When gaseous Ag(Me-amd) (name: (N,N'-dimethylacetamidinato)silver) is calculated with ωB97M-V//ωB97X-D3(BJ), the contribution of silver 5s atomic orbitals to the molecular orbital holding the excess electron in the rearranged anion is 78 %, the contribution of nitrogen 2p atomic orbitals to the molecular orbital holding the excess electron in the rearranged anion is 5 %, the added-electron MO fraction not in occupied free-atom subshells, rearranged anion is 12 % and the excess-electron orbital RMS radius, rearranged anion is 2.3 Å.